First-principles data

cubic Tb$_3$Fe$_5$O$_{12}$ (No. 230) by r2SCAN+U -> Bader partial charge averaged over Tb sites 2.23 e, Bader partial charge averaged over Fe sites 1.84 e, Bader partial charge averaged over O sites -1.33 e
orthorhombic TaV$_6$Al (No. 38) by r²SCAN -> Bader partial charge averaged over Ta sites -0.49 e, Bader partial charge averaged over V sites 0.13 e, Bader partial charge averaged over Al sites -0.26 e
monoclinic Y$_2$Ag$_3$MgSe$_6$ (No. 12) by r²SCAN -> Bader partial charge averaged over Ag sites 0.44 e, Bader partial charge averaged over Y sites 1.96 e, Bader partial charge averaged over Mg sites 1.67 e, Bader partial charge averaged over Se sites -1.15 e
tetragonal CaY$_4$Rh$_5$ (No. 123) by r²SCAN -> Bader partial charge averaged over Ca sites 1.29 e, Bader partial charge averaged over Y sites 1.61 e, Bader partial charge averaged over Rh sites -1.54 e